| formula | space group | system | theory | remark | result | experiment |
|---|---|---|---|---|---|---|
| ZrHf3S7Se | #156 | Te_S (site 1 of 7), 1-in-28 replacement | DD-RSH-CAM | - | calculated largest energy gap near the Fermi level 1.300 eV; calculated HOMO-LUMO energy gap ΔE_HL 1.300 eV | - |
| Mg2SiO4 | #164 | Cr_Si, 1-in-6 replacement | PBEsol | doubtful | calculated largest energy gap near the Fermi level 2.155 eV | undoped Mg2SiO4 (forsterite, Pnma): band gap 8.7 eV (300 K, normal-incidence specular reflectance) |
| Li2CsSb | #59 | V_Li⁰, simulation box of 32 atoms | r2SCAN | - | calculated largest energy gap near the Fermi level 1.242 eV; calculated HOMO-LUMO energy gap ΔE_HL 0.000 eV | - |
| SnSrNa2Cl6 | #146 | - | HSE06 | - | calculated largest energy gap near the Fermi level 4.665 eV; calculated HOMO-LUMO energy gap ΔE_HL 4.665 eV | - |